First-principles data

LDA predicts that LaScZn4 (F-43m) has an average DOS within approximately ±0.4 eV of the Fermi level of 0.724 states/eV per atom. rev-vdW-DF2 gives TaRhCoZn(100) surface (I-4m2) (8.0-Å-thick slab) a computed band gap of 0.00 eV. GGA-PBEsol gives HfNi7As2(100) surface (I4/mmm) (3.7-Å-thick slab) a surface energy γ of 1.85 J m-2. r²SCAN gives the O_i^{×} defect in Ta3Bi2S6 (P6_3/mcm) (44-atom host supercell) a maximum atomic displacement in the host lattice of 2.829 Å. rev-vdW-DF2 predicts that the (11-20) surface of Na2Li2SrP2 (R-3m) (4.4 Å film) has a valence band maximum below the vacuum level of 3.10 eV. r²SCAN+D3(BJ)-ATM gives copper(II) tantalate(100) surface (Imm2) (5.7-Å-thick slab) a largest atomic spin magnetic moment of 0.644 μB. GGA-PBEsol predicts that Sc4Ni5Zn (P4/mmm) has an average DOS within approximately ±0.4 eV of the Fermi level of 0.626 states/eV per atom. GGA-PBEsol predicts that Hf6Nb12Al11Hg (Amm2) has an average DOS within approximately ±0.4 eV of the Fermi level of 0.700 states/eV per atom.